DFT results

α-cristobalite SiO₂(101) with 4.9 single silanols per nm², after adding 2.5 HF per nm², one impact of a neutral 50 eV Ar atom, at the instant of maximum force on the projectile, normal incidence onto a 0 K slab, aimed 0.1 Å from the highest Si, flight line 0.65 Å from F (0.4 Å above the top) and 0.10 Å from Si (1.1 Å below the top); r2SCAN+rVV10 on r2SCAN geometries (remark: not checked against measurements; one trajectory, not a mean); potential energy referenced to the undisturbed surface and a distant projectile: 14.87 eV
HfO2 [Pca21], Ti on Hf's site next to a vacancy of O, charge +1, spin 1/2, on the O site with 4 Hf at a mean 2.18 Å, about C1 symmetry, nucleus: Ti with 6 O at 1.91 to 2.30 Å, part of the defect and with the most spin; DD-PBE0 on HSE06 geometries (remark: not checked against measurements; the electron may be partly the host's own); ⁴⁷Ti QCC: -7.32 MHz
bare GaAs(110), band of the symmetric Mo-O stretch of O bonded to Ga and Mo (one mode per cell) at the reacting site after the step MoO2Cl2 → MoO2Cl* + Cl*, 1.4 nm² cell; PBEsol (remark: not checked against measurements; the product may have lower forms); infrared intensity per cell for polarization perpendicular to the surface: 0.1 km/mol
amorphous In-Zn mixed oxide with a molar In-to-Zn ratio of 2:1, O atom (of a hydroxyl; neighbours Zn at 1.99 Å (which has 4 O), In at 2.15 Å (5 O), Zn at 2.32 Å (5 O); H at 0.987 Å; 0.99 Å from the defect) at interstitial H (charge +1; as a hydroxyl; nearest metals Zn at 2.3 Å, Zn at 2.4 Å, In at 2.7 Å, Zn at 2.9 Å and In at 2.9 Å), broadening of 1 eV, energy axis shifted so the ZnO peak matches experiment; r2SCAN with a full core hole (remark: not checked against measurements; a learned potential made the glass); oxygen K-edge photoabsorption cross section at peak 1 of 2: 1.20 Mb; O K-edge XAS peak cross-section (peak 2 of 2): 0.98 Mb
interstitial F near the interface of amorphous Al2O3 on amorphous InGaZn4O7, 3.7 Å into the amorphous Al2O3 from interface 1, bonded to 1 Al at charge +1, bonded to 2 Al at charge -1; TASK (remark: one site in one model; includes a wider rearrangement of the stack; involves a charge at which the stack's own anions bond to each other; the defect moves or rebonds away from this site; its depth differs with its charge; the same calculation in HSE06 missed its lab check); Hubbard U of the defect level, U_eff, with q = 0 as the middle charge state: -0.21 eV
cubic NbN (niobium nitride) [Fm-3m], [211] tensile deformation with full transverse and shear relaxation; r²SCAN (remark: in r2SCAN the structure is unstable, or nearly so, even before it's strained); volume change at 27.5% tensile strain: 9.6 %
tetragonal MoSi₂ (molybdenum disilicide) [I4/mmm], Mn diffusion via vacancies, occupying the Mo lattice site, associated with a missing Mo atom; RPBE on r2SCAN geometries (remark: not checked against measurements; an upper bound; a lower path may be missing; activation energies built on it missed their lab check); barrier to migration parallel to the (001) plane: 5.80 eV; energy of the highest solute–vacancy exchange transition state above the lowest-energy solute–vacancy pair: 4.29 eV
bare Mo(110), one impact of a neutral 50 eV Ar atom, incident along the normal, aimed at a point 0.1 Å from the middle of the widest gap between the top atoms, on a line that passes 1.56 Å from Mo at the top and 1.72 Å from Mo at the top, slab at 0 K, depths below the host's highest atom, negative above it; r2SCAN molecular dynamics (remark: one trajectory, not a mean); distance between the projectile and the closest atom at time 27.9 fs: 1.73 angstrom; distance between the projectile and the closest atom at time 34.1 fs: 1.64 angstrom; distance between the projectile and the closest atom at time 38.5 fs: 1.47 angstrom; distance between the projectile and the closest atom at time 66.8 fs: 2.20 angstrom; distance between the projectile and the closest atom at time 123.9 fs: 2.82 angstrom; distance between the projectile and the closest atom at time 158.3 fs: 3.34 angstrom
amorphous In-Zn mixed oxide with a molar In-to-Zn ratio of 1:5, O atom (bonded to 4 Zn; 2.50 Å from the defect) at interstitial H (charge -1; as H on metal; nearest metals Zn at 1.7 Å, In at 1.9 Å, Zn at 2.7 Å, Zn at 2.8 Å and Zn at 3.0 Å); r²SCAN (remark: such values missed their lab check; a learned potential made the glass; usually not the lowest form at this charge; includes a lasting rearrangement of the glass); ¹⁷O quadrupole coupling constant (C_Q): -1.76 MHz; asymmetry ηQ of the quadrupole coupling tensor: 0.60
GaN(10-10), with one NH2 on each top Ga and one H on each top N, band of the scissor of NH2 bonded to Ga (one mode per cell) at the reacting site after the step N-H* + SiMe3(NMe2) → N-SiMe3* + HNMe2, 1.0 nm² cell; r2SCAN+rVV10 (remark: the product may have lower forms); harmonic vibrational frequency: 1568 1/cm; ν̃_harm with H replaced by ²H: 1151 1/cm
monoclinic (P21/c) HfO2 with Ga on 9.38% of the cation sites and V on 9.38% of the cation sites, stress-free, one quasi-random Hf26Ga3V3O64 cell; r2SCAN+rVV10 (remark: not checked against measurements); average ion-clamped dielectric constant ε∞: 4.85
ZrO₂:Ti (Pca2₁, Ti on 12.5% of cation sites), (001)-oriented film at -2% biaxial strain, single Zr₂₈Ti₄O₆₄ special quasirandom structure, lowest unconstrained polarization-switching path found for 32 formula units; r2SCAN+rVV10 (remark: not checked against measurements; the path passes a structure below both polar states); transition-state energy for polarization switching, relative to the initial polar state: 20.7 meV per formula unit